Computed values

| crystal | symmetry | functional | formation energy [eV per atom] |
|---|---|---|---|
| Sr8GaAl2 | No. 12 | r²SCAN | -0.17 |
| FeAuTe4 | No. 12 | r2SCAN+rVV10 | -0.04 |
| Ni9CuSb2 | No. 123 | r²SCAN | -0.05 |
| Rb3NdBi2Se6 | No. 12 | r2SCAN+rVV10 | -1.29 |
| MgInNpBr6 | No. 163 | r2SCAN+U | -1.58 |
| V5Mo4Mn | P4/mmm | r²SCAN | -0.13 |
| Fr2CoSe2 | No. 72 | r2SCAN+rVV10 | -0.96 |
| V3W3B8 | No. 25 | r²SCAN | -0.62 |